[ωB97X-D3(BJ)] gaseous Ta(NEt)Cl3⁺, doublet, cation of: trichloro(ethylimido)tantalum: Hirshfeld charge on the Ta atom = 0.77 e, Hirshfeld charge on the ethylimido ligand = 0.21 e, least positive Hirshfeld charge on one Cl atom = -0.01 e, most positive Hirshfeld charge on one Cl atom = 0.02 e, Hirshfeld spin population on the Ta atom = 0.09, Hirshfeld spin population on the ethylimido ligand = 0.82
[ωB97X-D3(BJ)] gaseous Ta(NH2)5, name: pentaamidotantalum: Hirshfeld charge on the Ta atom = 0.74 e, least positive Hirshfeld charge on one amido ligand = -0.16 e, most positive Hirshfeld charge on one amido ligand = -0.13 e
[ωB97X-D3(BJ)] gaseous TaEtCl2⁻, doublet, anion of: dichloro(ethyl)tantalum (remark: a ground state's spin is unsure): Hirshfeld charge on the Ta atom = -0.01 e, Hirshfeld charge on the ethyl ligand = -0.35 e, least positive Hirshfeld charge on one Cl atom = -0.33 e, most positive Hirshfeld charge on one Cl atom = -0.32 e, Hirshfeld spin population on the Ta atom = 0.90, Hirshfeld spin population on the ethyl ligand = 0.05
[ωB97X-D3(BJ)] gaseous TaCl4(NSi2H6), name: tetrachloro(disilylamido)tantalum: Hirshfeld charge on the Ta atom = 0.66 e, least positive Hirshfeld charge on one Cl atom = -0.15 e, most positive Hirshfeld charge on one Cl atom = -0.14 e, Hirshfeld charge on the disilylamido ligand = -0.08 e
[ωB97X-D3(BJ)] gaseous TaCl3(NMe2)⁻, singlet, anion of: trichloro(dimethylamido)tantalum (remark: a ground state's spin is unsure): Hirshfeld charge on the Ta atom = 0.22 e, Hirshfeld charge on each Cl atom = -0.33 e, Hirshfeld charge on the dimethylamido ligand = -0.23 e
[ωB97X-D3(BJ)] gaseous Ta(vinyl)F4, name: tetrafluoro(vinyl)tantalum: Hirshfeld charge on the Ta atom = 0.94 e, Hirshfeld charge on the vinyl ligand = -0.08 e, least positive Hirshfeld charge on one F atom = -0.22 e, most positive Hirshfeld charge on one F atom = -0.21 e
[ωB97X-D3(BJ)] gaseous TaOI, name: iodooxotantalum (remark: a ground state's spin is unsure): Hirshfeld charge on the Ta atom = 0.52 e, Hirshfeld charge on the O atom = -0.38 e, Hirshfeld charge on the I atom = -0.14 e, Hirshfeld spin population on the Ta atom = 1.93, Hirshfeld spin population on the O atom = -0.01, Hirshfeld spin population on the I atom = 0.08
[ωB97X-D3(BJ)] gaseous Ta(NEt)Cl3⁻, doublet, anion of: trichloro(ethylimido)tantalum: Hirshfeld charge on the Ta atom = 0.40 e, Hirshfeld charge on the ethylimido ligand = -0.40 e, least positive Hirshfeld charge on one Cl atom = -0.35 e, most positive Hirshfeld charge on one Cl atom = -0.29 e, Hirshfeld spin population on the Ta atom = 0.82, Hirshfeld spin population on the ethylimido ligand = -0.01
[ωB97X-D3(BJ)] gaseous TaCl4(NH2)⁻, doublet, anion of: amidotetrachlorotantalum: Hirshfeld charge on the Ta atom = 0.42 e, least positive Hirshfeld charge on one Cl atom = -0.35 e, most positive Hirshfeld charge on one Cl atom = -0.27 e, Hirshfeld charge on the amido ligand = -0.17 e, Hirshfeld spin population on the Ta atom = 0.79, lowest Hirshfeld spin population on one Cl atom = 0.02
[ωB97X-D3(BJ)] gaseous TaCl3, name: tantalum trichloride (remark: a ground state's spin is unsure): Hirshfeld charge on the Ta atom = 0.37 e, Hirshfeld charge on each Cl atom = -0.13 e
[ωB97X-D3(BJ)] gaseous Ta(NtBu)(OH), name: (tert-butylimido)(hydroxo)tantalum: Hirshfeld charge on the Ta atom = 0.39 e, Hirshfeld charge on the tert-butylimido ligand = -0.24 e, Hirshfeld charge on the hydroxo ligand = -0.14 e
[ωB97X-D3(BJ)] gaseous Ta(OH)3⁻, doublet, anion of: trihydroxotantalum (remark: the ion is at best metastable): Hirshfeld charge on the Ta atom = -0.01 e, least positive Hirshfeld charge on one hydroxo ligand = -0.35 e, most positive Hirshfeld charge on one hydroxo ligand = -0.32 e, Hirshfeld spin population on the Ta atom = 0.93, lowest Hirshfeld spin population on one hydroxo ligand = 0.01, highest Hirshfeld spin population on one hydroxo ligand = 0.06
[ωB97X-D3(BJ)] gaseous TaCl4(dmae)⁻, doublet, anion of: tetrachloro(2-dimethylaminoethoxo)tantalum: Hirshfeld charge on the Ta atom = 0.45 e, least positive Hirshfeld charge on one Cl atom = -0.34 e, most positive Hirshfeld charge on one Cl atom = -0.27 e, Hirshfeld charge on the 2-dimethylaminoethoxo ligand = -0.18 e, Hirshfeld spin population on the Ta atom = 0.78, lowest Hirshfeld spin population on one Cl atom = 0.01
[ωB97X-D3(BJ)] gaseous Ta(SH)⁺, quartet, cation of: (sulfanyl)tantalum: Hirshfeld charge on the Ta atom = 0.88 e, Hirshfeld charge on the sulfanyl ligand = 0.12 e, Hirshfeld spin population on the Ta atom = 2.94, Hirshfeld spin population on the sulfanyl ligand = 0.06
[ωB97X-D3(BJ)] gaseous Ta(OEt), name: ethoxotantalum: Hirshfeld charge on the Ta atom = 0.07 e, Hirshfeld charge on the ethoxo ligand = -0.07 e, Hirshfeld spin population on the Ta atom = 2.00, Hirshfeld spin population on the ethoxo ligand = 0.00
[ωB97X-D3(BJ)] gaseous TaOF3, name: trifluorooxotantalum: Hirshfeld charge on the Ta atom = 1.03 e, Hirshfeld charge on the O atom = -0.39 e, Hirshfeld charge on each F atom = -0.21 e
[ωB97X-D3(BJ)] gaseous TaCl4(OAc)⁺, doublet, cation of: (acetato)tetrachlorotantalum: Hirshfeld charge on the Ta atom = 0.71 e, least positive Hirshfeld charge on one Cl atom = 0.01 e, most positive Hirshfeld charge on one Cl atom = 0.10 e, Hirshfeld charge on the acetato ligand = 0.08 e, Hirshfeld spin population on the Ta atom = 0.00, lowest Hirshfeld spin population on one Cl atom = 0.00
[ωB97X-D3(BJ)] gaseous TaCl4(NHMe), name: tetrachloro(methylamido)tantalum: Hirshfeld charge on the Ta atom = 0.64 e, least positive Hirshfeld charge on one Cl atom = -0.18 e, most positive Hirshfeld charge on one Cl atom = -0.14 e, Hirshfeld charge on the methylamido ligand = -0.03 e
[ωB97X-D3(BJ)] gaseous TaF5(thf)⁻, doublet, anion of: pentafluoro(tetrahydrofuran)tantalum: Hirshfeld charge on the Ta atom = 0.55 e, least positive Hirshfeld charge on one F atom = -0.35 e, most positive Hirshfeld charge on one F atom = -0.28 e, Hirshfeld charge on the tetrahydrofuran ligand = 0.08 e, Hirshfeld spin population on the Ta atom = 0.80, lowest Hirshfeld spin population on one F atom = 0.00
[ωB97X-D3(BJ)] gaseous TaF5(C2H4)⁻, doublet, anion of: (ethylene)pentafluorotantalum: Hirshfeld charge on the Ta atom = 0.66 e, least positive Hirshfeld charge on one F atom = -0.32 e, most positive Hirshfeld charge on one F atom = -0.27 e, Hirshfeld charge on the ethylene ligand = -0.18 e, Hirshfeld spin population on the Ta atom = 0.38, lowest Hirshfeld spin population on one F atom = 0.00
[ωB97X-D3(BJ)] gaseous TaCl(OH)⁺, triplet, cation of: chloro(hydroxo)tantalum: Hirshfeld charge on the Ta atom = 0.98 e, Hirshfeld charge on the Cl atom = 0.00 e, Hirshfeld charge on the hydroxo ligand = 0.02 e, Hirshfeld spin population on the Ta atom = 1.93, Hirshfeld spin population on the Cl atom = 0.05, Hirshfeld spin population on the hydroxo ligand = 0.02
[ωB97X-D3(BJ)] gaseous TaCl5(NCMe)⁺, doublet, cation of: (acetonitrile)pentachlorotantalum: Hirshfeld charge on the Ta atom = 0.61 e, least positive Hirshfeld charge on one Cl atom = -0.02 e, most positive Hirshfeld charge on one Cl atom = 0.06 e, Hirshfeld charge on the acetonitrile ligand = 0.33 e, Hirshfeld spin population on the Ta atom = 0.01, lowest Hirshfeld spin population on one Cl atom = 0.00
[ωB97X-D3(BJ)] gaseous Ta(SH)5⁺, doublet, cation of: pentakis(sulfanyl)tantalum: Hirshfeld charge on the Ta atom = 0.49 e, least positive Hirshfeld charge on one sulfanyl ligand = 0.07 e, most positive Hirshfeld charge on one sulfanyl ligand = 0.18 e, Hirshfeld spin population on the Ta atom = 0.03, lowest Hirshfeld spin population on one sulfanyl ligand = 0.00, highest Hirshfeld spin population on one sulfanyl ligand = 0.55
[ωB97X-D3(BJ)] gaseous Ta(NtBu)H⁻, doublet, anion of: (tert-butylimido)hydridotantalum: Hirshfeld charge on the Ta atom = -0.20 e, Hirshfeld charge on the tert-butylimido ligand = -0.54 e, Hirshfeld charge on the lone H on the central Ta = -0.25 e, Hirshfeld spin population on the Ta atom = 1.01, Hirshfeld spin population on the tert-butylimido ligand = -0.02, Hirshfeld spin population on the lone H on the central Ta = 0.01